First-principles data

La2OSe2 [Pnma, orthorhombic] | r2SCAN+rVV10 | c-axis hole effective mass: 0.62 m₀ | mh* (∥ a): 0.96 m₀ | hole effective mass along [010]: 2.5 m₀
MnRh2 [Pnma, orthorhombic] | r2SCAN meta-GGA | average Bader volume of Mn: 10.3 Å3 | average Bader volume of Rh: 15.4 Å3
C20H18S2 [Cmc21, orthorhombic] | r2SCAN+rVV10 | closest C–H contact distance: 1.08 Å | closest C–C contact distance: 1.39 Å | closest C–S contact distance: 1.76 Å
ZrCoGa5 [P4/mmm, tetragonal] | r2SCAN meta-GGA | bulk modulus B: 120 GPa
RhBi2 [Pnnm, orthorhombic] | r2SCAN+rVV10 | L* (CIELAB colour): 79 | a*: -1 | b* coordinate in CIELAB colour space: -4 | chroma (C*ab): 4
Mg4ZrZn5 [P4/mmm, tetragonal] | r2SCAN meta-GGA | ħω_p: 5.32 eV | root-mean-square Fermi velocity: 7.79 ×10⁵ m/s | figure of merit ρ0λ: 14.6 ×10⁻¹⁶ Ω m² | minimum plasma frequency: 4.14 eV | ωp,max: 5.82 eV | ρλ along the most favorable axis: 12.7 ×10⁻¹⁶ Ω m²
NiMnIO6 [C2/c] | r2SCAN+U | per-atom electron population of the occupied O(2p) states: 5.0 | mean energy of the filled oxygen 2p states measured from the valence band edge: -3.65 eV
NbSeS [P63mc] | r2SCAN+rVV10 | mean net atomic charge of Nb from Bader analysis: 1.63 e | mean net atomic charge of Se from Bader analysis: -0.72 e | mean net atomic charge of S from Bader analysis: -0.91 e